Task: estimate the GGA-PBEsol result for trigonal InGaAlP₃ (P3m1) (+4.5% shear strain between [0001] and [11-20]).
Answer: calculated band gap 1.04 eV